First-principles data

[DFT-r2SCAN] InGaZnO4 (R3m) with Sn on 11.1% of the Zn sites (1.4×10²¹ cm⁻³), crystal with Ga and Zn in separate layers, periodic array of neutral dopants, at the undoped r2SCAN lattice, no spin-orbit coupling (remark: not checked against measurements; its carriers just fill a band of the ordered array, and might be free in a random alloy): doping-induced valence band edge shift (aligned at the host cores) = -0.157 eV, band-unfolding weight of the VBM state = 85 %, Sn share of the VB edge = 0.2 %, conduction-band shift ΔEc relative to the undoped crystal, aligned at the host cores = -0.320 eV, Bloch character retained by the conduction band edge = 90 %, Sn character of the CBM = 7.6 %
[DFT-r2SCAN] amorphous InGaZnO₄ quenched at 3 K/ps, Ga atom (bonded to 5 O; 3.39 Å from the defect) at an O vacancy (charge 0; the missing O was bonded to 1 Ga and 2 Zn; nearest metals Ga at 1.4 Å, Zn at 1.8 Å, Zn at 1.9 Å, Ga at 2.9 Å and Ga at 3.0 Å) (remark: not checked against measurements; a learned potential made the glass; with the core hole its sign may differ): initial-state Ga 1s core-level shift (CLS) from the mean Ga binding energy in the defect-free film = -0.10 eV, Ga 1s binding energy shift without final-state effects, relative to the same atom in the absence of the defect = -0.35 eV
[harmonic transition-state theory on RPBE//rev-vdW-DF2] the reaction SiH2Br2* → SiH2Br* + Br* on Si-terminated NbSi2(10-12) (remark: it probably has a faster way to split): log10 of the rate constant of the forward reaction in s⁻¹ at 200 °C = 11.2, log10 of the rate constant of the forward reaction in s⁻¹ at 300 °C = 11.5, log10 of the rate constant of the forward reaction in s⁻¹ at 400 °C = 11.6, lg(k_rev/s⁻¹) at 300 °C, site-normalised, unit coverages = 5.2, reactive sticking coefficient at 300 °C (log10) = -4.9
[HSE06 on r2SCAN+rVV10 geometries] a free-standing (100) film of 6 cation layers cut from polar orthorhombic (Pca21) HfO2, polar axis c, with 2 H2O taken up on each face per 25 Å² cell (remark: not checked against measurements): E_form from bulk monoclinic P21/c and free molecular H₂O at 0 K = 77.6 meV per cation, parent-crystal ΔE vs. bulk monoclinic (P21/c) = 72.4 meV per cation